DFT results

According to PBE0-D3(BJ) on r2SCAN+rVV10 geometries, the reaction Si-CH3 + H2 → Si-H + CH4 of one molecule with one Si-CH3 bond in methylated silica glass (SiCOH) with three Si atoms per methyl group (simulation cell Si30C10O55H30) (a single 1.83 Å bond, picked for its low product energy, between the attacked Si (bound to 3 O, 1 C) and the leaving C (bound to 3 H, 1 Si, angles to the bond 110°, 111°, 112°)) (remark: the same calculation in r2SCAN+rVV10 missed its lab check on reaction energies; the glass is a bond-switching model) has a reaction energy (from the free gas and the empty glass, with the by-product removed to the gas, negative if favourable) of -0.17 eV. According to transition-state theory on optB88-vdW//r2SCAN+rVV10, the reaction C3H9OSi* + H2 → C3H10OSi + H* at a full inhibitor layer of (diethylamino)trimethylsilane (bound by SiMe3(NEt2) + H* → SiC3H9* + C4H11N; 2.7 per nm²) on a-Al2O3 with an OH site density of 7.2 sites/nm² (A = 1.11 nm², P = 10 Pa) (remark: r2SCAN+rVV10 missed its lab check on layers' densities and losses; one patch of a glass that a learned potential made; the slab has a lower form) has a log10 of the net rate per site in s⁻¹, ignoring competing reactions (150 °C) of -21.2, a log10 of the net rate per site in s⁻¹, ignoring competing reactions (250 °C) of -15.6, a log10 of the net rate per site in s⁻¹, ignoring competing reactions (350 °C) of -12.1 and a log10 of the net rate per site in s⁻¹, ignoring competing reactions (450 °C) of -9.9. According to HSE06, a Mg substitutional on Zr in PbZrO3 (Pbam) (remark: a further charge may be stable) has a highest stable charge of 0.00 e and a lowest stable charge of -2 e. According to rev-vdW-DF2, a single sulfur atom substituted into the iridium lattice 2.2 Å beneath the (111) face has a height of S above the clean surface's top atoms of -1.47 Å, a displacement of S from the lattice site of 0.71 Å, a distance from S to the nearest Ir of 2.29 Å, a Bader charge of S of -0.04 e and a largest displacement of a host atom of 0.13 Å. According to harmonic transition-state theory on rev-vdW-DF2, BHCl2(ads) → BCl2(ads) + H(ads) on the Mo(110) surface (remark: this method missed its lab check on barriers) has a log10 of the forward rate constant in s⁻¹ (200 °C) of 9.4, a log10 of the forward rate constant in s⁻¹ (300 °C) of 10.2, a log10 of the forward rate constant in s⁻¹ (400 °C) of 10.7, a log10 of the backward rate constant in s⁻¹ (300 °C, per site at unit coverages) of 10.0 and a log10 of the reaction probability per collision from the gas (300 °C) of 0.0. According to scalar-relativistic CCSD(T), an isolated system of one neutral argon atom and one neutral lutetium atom (ΔE = E_pair − ΣE_atom, lowest electronic state identified) (remark: not checked against measurements) has an interaction energy (2.8 Å apart) of 0.360 eV. At the r2SCAN+rVV10 level, P42/nmc Hf0.5Zr0.5O2 containing 6.25 cation% Y, compensating O vacancies on 1.56% and further uncompensated O vacancies on 1.56% of the O sites (unstressed, disorder represented by a single Hf15Zr15Y2O62 quasirandom cell) (remark: this method missed its lab check; functionals disagree widely) shows a mean static permittivity (at fixed strain) of 46.9, a lowest principal static permittivity (at fixed strain) of 21.0, a middle principal static permittivity (at fixed strain) of 54.6 and a highest principal static permittivity (at fixed strain) of 65.2. At the optB88-vdW//rev-vdW-DF2 level, CH3CH adsorbed on Si-terminated IrSi(011) (axes b < a < c) (remark: the same calculation in rev-vdW-DF2 missed its lab check) shows a formation energy (against CH4(g) and H2(g)) of 1.32 eV. At the r2SCAN level, an Y substitutional on Dy in Dy2O3 (Ia-3) (at the 8a Wyckoff position with 6 O nearest neighbours, average distance 2.28 Å) shows a Bader charge of the Y atom (defect charge 0) of 2.22 e. At the r2SCAN + T-matrix and Boltzmann transport level, a vanadium substitutional on In in bixbyite In2O3 (Ia-3) (indium site of C2 point symmetry, charge q = +2, scattering from mobile carriers omitted) (remark: this method missed its lab check on dopants that give free carriers; the defect's scattering is probably a little low) shows a threshold defect concentration (lowering the lattice thermal conductivity at 300 K by 10%) of 5.2e+19 cm⁻³. At the r2SCAN level, off-center Cl on Al's site in Al3Zr (Pm-3m) shows a relaxation volume (216-site supercell) of 11.4 Å³, a distance from the defect atom to the nearest Al atom of 2.36 Å, a displacement of the Cl defect atom from the center of its site of 0.74 Å and a Bader charge of the Cl defect atom of -1.07 e. According to r2SCAN, V_OH defect (one H inside an O vacancy) in a-In-Ga-Zn-O with In:Ga:Zn = 10:1:1 (site-averaged value) (remark: a learned potential made the glass; not checked against measurements; the RPA puts such levels lower in energy; leaves out sites that trap nothing, so probably too deep for the whole film; some of its traps are shallow in r2SCAN, and may ionise in a larger cell) has a transition level below conduction band (+1/-1) of -1.23 eV and a transition level below conduction band (+1/-1, after any downhill hop at each charge) of -1.40 eV. According to r2SCAN, substitutional Ga at the In site with added H near the interface between amorphous Al2O3 and bixbyite In2O3(001) (3.7 Å away from interface 1, within the bixbyite In2O3) (remark: one site in one model; not checked against measurements) has a binding energy (positive if bound) relative to a free H atom (Fermi level at the VBM of bixbyite In2O3) of 4.38 eV, a binding energy (positive if bound) relative to a free H atom (Fermi level at mid-gap of bixbyite In2O3) of 3.54 eV and a binding energy (positive if bound) relative to a free H atom (Fermi level at the CBM of bixbyite In2O3) of 2.71 eV. According to RPBE//r2SCAN+rVV10, the etch step (*Ge)(*Si)(*SiF)SiF + HF(g) → (*Ge)(*SiF)SiF2 + *SiH (HF breaking the Si-Si back bond; Ge in place of one of the site's Si neighbours) on Si(100)-(2×1), with one F on each dimer atom (1.18 nm² cell) (remark: r2SCAN+rVV10 missed its lab check on barriers) has an activation barrier (from the adsorbed state) of 1.53 eV, a transition-state energy (relative to the separated reactants) of 1.53 eV and a reverse barrier of 1.84 eV. According to r2SCAN, Ti on Ru's site at the top of the slip by 1/3[1-100] on (0001) in Ru (P63/mmc) has a Bader charge of Ti (on the site nearest the fault plane) of 1.45 e, a distance from Ti to its nearest atom (on the site nearest the fault plane) of 2.635 Å, a Bader charge of Ti (far from the fault) of 1.45 e, a distance from Ti to its nearest atom (far from the fault) of 2.66 Å and a relaxation volume (far from the fault) of 1.8 Å³. According to HSE06, a Bi substitutional on Ga in β-Ga2O3 (C2/m) (ground-state configuration in each charge state) (remark: the supercell may bias an open shell's anisotropy; not checked against measurements) has a change in formation energy at a hydrostatic volume change of -1.5% (charge +1, Fermi level at the valence band top) of 234 meV, a change in formation energy at a hydrostatic volume change of +1.5% (charge +1, Fermi level at the valence band top) of -231 meV, a change in formation energy at -2% biaxial strain in the (001) plane (charge +1, Fermi level at the valence band top) of 448 meV, a change in formation energy at +2% biaxial strain in the (001) plane (charge +1, Fermi level at the valence band top) of -362 meV, a change in formation energy at -1% strain under uniaxial stress along [100] (charge +1, Fermi level at the valence band top) of 40 meV and a change in formation energy at +1% strain under uniaxial stress along [100] (charge +1, Fermi level at the valence band top) of -39 meV. At the r2SCAN+rVV10 level, one K adatom on unsupported monolayer graphene bearing a divacancy in the 555-777 configuration (remark: not checked against measurements) shows a barrier to pass through the sheet from where it lands of 11.99 eV. At the r2SCAN level, an Ir substitutional on Ga in InGaZnO4 (P2/m) (ordered cation arrangement, net magnetization 1 μB (q = +1), 2 μB (q = 0)) shows a mass-weighted displacement ΔQ between the charge states (+1/0) of 2.37 amu^½ Å and a largest displacement of an atom between the charge states (+1/0) of 0.19 Å. According to ωB97M-V//ωB97X-D3(BJ), the gas-phase dissociation AlMe2(CH2Ph)⁻ → AlMe2⁻ + CH2Ph (remark: not checked against measurements) has a dissociation energy at 0 K of 2.30 eV. According to HSE06 on r2SCAN geometries, heavily doped SiGe (F-43m) with 3.7% substitution of Si by Al ([Al] = 8.7×10²⁰ cm⁻³) (ordered alloy, periodically repeated neutral dopants, lattice constants fixed at the undoped r2SCAN values, no SOC) (remark: not checked against measurements) has an energy of the conduction valley at L relative to the band edge (undoped host) of 0.430 eV and a change on doping in the energy of the conduction valley at L relative to the band edge of 0.014 eV. According to ωB97M-V/SMD//B3LYP-D4, the aqueous cleavage of the Al-N bond of Al(OH)2(H2O)-NHAl(OH)2(H2O) (a cluster model of AlN) by NH2OH (by its O) (3 additional explicit water molecules, 1 M etchant, pathway in which the metal first binds the incoming group) (remark: this method missed its lab check; includes the metal's uptake of water; the metal may hold too few waters; forms with a further bridge, which can be much lower, were left out) has a Gibbs energy of the reactant complex relative to the separated reactants (25 °C) of -16.2 kJ/mol, a Gibbs energy of the first transition state relative to the separated reactants (Al-O forms and H transfer, 25 °C) of 26.3 kJ/mol, a Gibbs energy of the intermediate relative to the separated reactants (with the bond whole and a new group other than water on the metal, 25 °C) of -9.9 kJ/mol, a Gibbs energy of the second transition state relative to the separated reactants (Al-N breaks, 25 °C) of 39.4 kJ/mol and a Gibbs energy of the product complex relative to the separated reactants (25 °C) of -51.8 kJ/mol. According to r2SCAN, a Ga atom (bonded to 4 O; 3.24 Å from the defect) at interstitial H (charge +1; as a hydroxyl; nearest metals In at 2.6 Å, Zn at 2.6 Å, In at 2.7 Å, In at 2.8 Å and Ga at 3.2 Å) in amorphous 4:1:1 indium-gallium-zinc oxide (remark: not checked against measurements; a learned potential made the glass; without the cell's charged background, about 0.2 eV higher per unit of positive charge; with the core hole its sign may differ) has an initial-state Ga 1s binding-energy shift (relative to its element's mean in the defect-free film) of -0.07 eV and an initial-state Ga 1s binding-energy shift (relative to the same atom without the defect) of -0.02 eV. According to r2SCAN+rVV10, one Pt atom on free-standing monolayer 1H-WSe2 with two neighbouring empty Se columns (where it lands) has a Bader charge of Pt of -0.53 e, a Hirshfeld moment of Pt of 0.00 μB, a net spin moment of 0 μB and a shortest Pt-W distance of 2.57 Å. At the r2SCAN-D4//PBE0-D3(BJ) level, the gas-phase reaction BiH2Me → BiH2 + Me (remark: not checked against measurements) shows a bond dissociation enthalpy at 298 K of 185.7 kJ/mol.